Simulation summary

## Cs3NbO8 (#121)
SCAN results
electron effective mass: 2.05 m₀